First-principles data

compound	case	method	remark	result
Co_W with an adjacent Se vacancy in freestanding single-layer 2H-WSe2	-	HSE	a hybrid suits the metal reservoir poorly; a lower bound, as the guest's own compounds aren't counted; not checked against measurements	E_f(q = 0), W-rich, μ_Co = μ(hcp Co) 3.92 eV; E_f(q = 0), Se-rich, μ_Co = μ(hcp Co) 2.95 eV
monoclinic ZrO2(-111) hydroxylated to 4.5 bridged OH groups/nm²	surface Zr atom (bonded to 6 O, and to I of the adsorbate; 1.8 Å below the adsorbate-free surface's top heavy atom; one of 2 alike) beside reacted SiH2I2 (split into SiH2 (on O and Zr), I (on Zr) and I (with no bond to the surface)), coverage 0.75 per nm²	PBEsol ΔSCF on r²SCAN+rVV10 geometries	its lab check passed, but had no case like this; other products may be lower; less sure for a transition metal in a compound	XPS chemical shift of Zr 3d5/2 from the substrate component 0.16 eV
aqueous half-reaction [VO2Cl2]⁻ + H2O + e⁻ ⇌ [VOCl2(OH)2]²⁻	-	PBE0-D3(BJ)/SMD//B3LYP-D4 with no outer waters and a literature proton hydration energy	the same calculation in ωB97M-V/SMD missed its lab check; the method's mean absolute error on like measurements is 0.38 V	standard redox potential (vs. SHE) 0.00 V
gas-phase reaction WF5 + SiH4 → WHF4 + SiH3F	-	ωB97M-V//PBE0-D3(BJ)	not checked against measurements	single-step enthalpy of the transition state relative to separated reactants at 298 K 31.8 kJ/mol; Δ‡G (one step, 298 K, 1 bar, from separated reactants) 78 kJ/mol; Δ‡G (one step, 500 K, 1 bar, from separated reactants) 110 kJ/mol; Δ‡G (one step, 700 K, 1 bar, from separated reactants) 141 kJ/mol
AlCl3 adsorption on clean P6_3mc ZnO(10-10)	coverage 0.75 per nm², intact	r²SCAN+rVV10	not checked against measurements	Ead referenced to 0.5 Al2Cl6 -3.03 eV
α-GaN	As at the Ga position, charge +1, spin 1/2, about C3v symmetry, nucleus: Ga with 4 N at 1.93 to 1.94 Å, 1.93 Å from the atom with the most spin, mean of 3 alike	r²SCAN on HSE06 geometries	this charge is never the stable one; the isotropic part lacks core polarization; in a test radical the isotropic part was over 25% off the all-electron value	⁶⁹Ga isotropic hyperfine coupling -34.9 MHz; axial hyperfine coupling constant b of ⁶⁹Ga (with A∥ = a + 2b) 1.76 MHz
C adatoms on the mixed Ru–Si-terminated (110) surface of CsCl-type RuSi	0.97 nm² cell	optB88-vdW//rev-vdW-DF2	not checked against measurements; the surface itself rearranges; at best metastable in rev-vdW-DF2	adsorbate formation energy averaged over the layer, 14.4 nm⁻², with chemical potentials set by CH4(g) and H2(g) 2.71 eV
B2H6 on α-cristobalite SiO2(101) with 2.4 trimethylsiloxy and 2.4 OH groups per nm²	coverage 0.61 per nm², intact	ωB97M-V//r²SCAN+rVV10	not checked against measurements; one of several forms of this termination	adsorbate binding energy Eb (more negative = stronger binding) -0.38 eV